Computed values

According to r²SCAN+rVV10, Mg1 Na1 P1 (R-3m) has a calculated E<sub>g</sub>^dir of 2.188 eV.
According to r2SCAN, As1 Au1 O2 Ti4 (P-6m2) has a cell volume per atom of 13 Å3/atom.